Computed values

Calculations on the reaction Ti-O + H2 → Ti-H + H-O of one molecule with one Ti-O bond in amorphous SrTiO3 network (at one 1.74 Å bond picked as typical, with the attacked Ti bonded to 5 O, and the leaving O to 1 Ti and 3 Sr at angles of 111°, 127° and 142° to the bond) with r²SCAN on r²SCAN+rVV10 geometries (remark: barely checked against measurements; a learned potential made the glass; other bonds change too; probably about 0.2 eV too low, to judge by coupled cluster on molecules; the search is unsure in glasses with a metal; reducing the cations instead may be far more favourable; includes the molecule's move from another atom, where it may react more easily; the attacked bond doesn't fully break) yield an activation barrier ΔE‡ referenced to the molecule's most stable precursor state at the bond of 1.08 eV. With RPBE//r²SCAN+rVV10, we obtain for the etch step CHF3(g) → CF (on 3 Ta) + F (on 1 Ta) + F (on 3 Ta) + H (on 1 Ta), where that H hasn't left its own atom, but only leans on the surface (CHF3 breaking its C-F bond) on bare θ-TaN(0001), Ta-terminated (0.89 nm² cell) (remark: not checked against measurements; a structure isn't fully relaxed; its electronic state is in doubt; the surface is metastable, as it has a lower form) an intrinsic barrier from the adsorbed state of 0.92 eV, an E_TS − E_separated reactants of 1.19 eV, an energy barrier for the back reaction of 5.09 eV and an overall activation barrier (maximum energy increase from any state to a subsequent one) of 1.19 eV. With rev-vdW-DF2//r²SCAN+rVV10, we obtain for the reaction BH3 → BH2* + H* (dissociative adsorption) on bare Co(0001) surface (0.84 nm² cell) (remark: r2SCAN+rVV10 missed its lab check on barriers) a forward reaction barrier from the adsorbed state of 0.30 eV, an E_TS − E(separated reactants) of -1.98 eV and an activation energy for the back reaction of 0.22 eV. With HSE06-D3(BJ)//r²SCAN+rVV10 with a ωB97M-V cluster correction, we obtain for the etch step (*Si)3SiH + Br(g) → (*Si)3Si• + HBr(g) (Br• taking H) on H-Si(111) surface with each top Si atom singly terminated (1.15 nm² cell) (remark: r2SCAN+rVV10 missed its lab check on barriers; a barrierless path may exist; semilocal DFT tends to lower or remove radicals' barriers; the saddle may be that of another motion) a barrier height above the first point on the reaction path of 0.00 eV.